ZrN (Fm-3m), Zn migration by the interstitial mechanism by optB86b-vdW on r2SCAN geometries (remark: not checked against measurements) -> migration barrier (in all three dimensions) 1.90 eV, solution energy at the highest saddle (against bulk Zn) 9.90 eV, energy of the true interstitial above the lowest form, where it takes a host atom's site 0.74 eV, migration barrier as a true interstitial, never resting on a host atom's site 1.16 eV